compound & symmetry & case & functional & calculated band-gap energy [eV] \\
\hline
CoCl3 & #162 & free-standing 2D crystal, 4L & DFT (LDA) & 0.81 \\